DFT results

With rev-vdW-DF2, we obtain for the surface reaction AlH2(hfac)(ads) → AlH2(ads) + hfac(ads) on Ru(0001) (hfac: hexafluoroacetylacetonate) (remark: this method missed its lab check) a reaction barrier measured from the adsorbed reactant of 1.15 eV and an apparent activation energy relative to the gas-phase reactant of -2.64 eV.
Calculations on the reaction O2* → 2 O* on Mo/Si-terminated tetragonal MoSi2(110) with rev-vdW-DF2 (remark: this method missed its lab check; it probably has a faster way to split; the saddle is mainly another motion than the bond's breaking) yield a reaction barrier measured from the adsorbed reactant of 0.12 eV and an apparent activation energy relative to the gas-phase reactant of -2.68 eV.
With RPBE//rev-vdW-DF2, we obtain for the reaction Pt(MeCp)* → Pt(cyclo[C(CH2)CHCHCHCH])* + H* on Si-terminated PtSi(011) (axes b < a < c) a reaction barrier measured from the adsorbed reactant of 0.64 eV.
Calculations on Mo(NH3)F3* → Mo(NH2)F3* + H* on the Mo/N-terminated β-Mo2N(001) surface with rev-vdW-DF2 (remark: this method missed its lab check) yield a reaction barrier measured from the adsorbed reactant of 0.65 eV.
Calculations on SiH2F2(ads) → SiH2F(ads) + F(ads) on Si-terminated C54-phase TiSi2(111) with r2SCAN+rVV10//rev-vdW-DF2 (remark: the same calculation in rev-vdW-DF2 missed its lab check) yield a reaction barrier measured from the adsorbed reactant of 0.80 eV and an apparent activation energy relative to the gas-phase reactant of 0.34 eV.
With r2SCAN+rVV10//rev-vdW-DF2, we obtain for the surface reaction Al(CH3)2BrCl_ads → Al(CH3)BrCl_ads + CH3_ads on Al3Ti(110), Al termination (remark: the same calculation in rev-vdW-DF2 missed its lab check) a reaction barrier measured from the adsorbed reactant of 0.91 eV.
Calculations on the reaction CH2C(C)CH* → CH2CC* + CH* on Al-terminated RuAl(100) precovered with 1.9 tmm per nm² (1.07 nm² cell, tmm: trimethylenemethane) with r2SCAN+rVV10//rev-vdW-DF2 (remark: the same calculation in rev-vdW-DF2 missed its lab check on clean surfaces' barriers; the barrier may be far too high, as the path may not begin at the reactant's lowest pose) yield a reaction barrier measured from the adsorbed reactant of 1.19 eV, a reverse activation barrier from the separately adsorbed products of 1.11 eV and a coverage-induced shift of the transition-state energy from its clean-surface value, both relative to the gas phase of -0.07 eV.
Calculations on the surface reaction BH2N(C(CH3)(NCH3))(CH3)(ads) → Me-amd(ads) + BH2(ads) on Ir(111) (Me-amd: N,N'-dimethylacetamidinate) with r2SCAN+rVV10//rev-vdW-DF2 (remark: the same calculation in rev-vdW-DF2 missed its lab check; a bond is so stretched that an adsorbate may be little more than its pieces; only an estimate, as no saddle converged; further bonds break past the saddle) yield a reaction barrier measured from the adsorbed reactant of 0.77 eV.
Calculations on the reaction MoCp(CO)2(NO)* → MoCp(CO)2* + NO* on Mo(111) with rev-vdW-DF2 (remark: this method missed its lab check; it probably has a faster way to split) yield a reaction barrier measured from the adsorbed reactant of 0.07 eV and an apparent activation energy relative to the gas-phase reactant of -5.42 eV.
Calculations on SiHF* ⟶ SiH* + F* at the Si-terminated (011) facet of RhSi (MnP structure type, lattice constants b < a < c) with optB88-vdW//rev-vdW-DF2 (remark: the same calculation in rev-vdW-DF2 missed its lab check) yield a reaction barrier measured from the adsorbed reactant of 0.46 eV.
Calculations on the reaction Cu(dmap)2* → Cu(CH3N(CH3)CH2CH(CH2)O)(dmap)* + H* on Al-terminated θ-CuAl2(001) precovered with 1.6 dmap per nm² (1.83 nm² cell, dmap: 1-dimethylamino-2-propoxide) with r2SCAN+rVV10//rev-vdW-DF2 (remark: the same calculation in rev-vdW-DF2 missed its lab check on clean surfaces' barriers; the layer rearranges into a higher form than its reference, and a lower one may exist; the surface itself rearranges; a lower path, on which other bonds change too, may exist) yield a reaction barrier measured from the adsorbed reactant of 2.15 eV.
With RPBE//rev-vdW-DF2, we obtain for the formation of CH* and adsorbed atomic carbon from CHC* on rhodium (111) precovered with I at an areal density of 4.0 at./nm² (1.01 nm² surface supercell) (remark: the saddle has no imaginary mode on a rigid slab; the barrier may be too low, as DFT didn't follow the whole path) a reaction barrier measured from the adsorbed reactant of 0.80 eV, a reverse activation barrier from the separately adsorbed products of 1.14 eV and a coverage-induced shift of the transition-state energy from its clean-surface value, both relative to the gas phase of 0.66 eV.
Calculations on cyclo[C(CCH)CCHCHCH]* + * → cyclo[C(CC)CCHCHCH]* + H* on IrAl(110) (Al/Ir-terminated) with optB88-vdW//rev-vdW-DF2 (remark: the same calculation in rev-vdW-DF2 missed its lab check) yield a reaction barrier measured from the adsorbed reactant of 1.43 eV.
With RPBE//rev-vdW-DF2, we obtain for scission of surface-bound CH3CCHCCH into surface-bound CH3CCHC and CH on the Ni/Si termination of NiSi(111) a reaction barrier measured from the adsorbed reactant of 1.58 eV.
With rev-vdW-DF2, we obtain for scission of CH3CC* into CH2CC* and H* on the (100) face of the δ phase of Ni2Si terminated by Ni (axes b < a < c) (remark: this method missed its lab check) a reaction barrier measured from the adsorbed reactant of 0.87 eV.
Calculations on CCO(ads) → CO(ads) + C(ads) on W(110) with r2SCAN+rVV10//rev-vdW-DF2 (remark: the same calculation in rev-vdW-DF2 missed its lab check) yield a reaction barrier measured from the adsorbed reactant of 0.89 eV.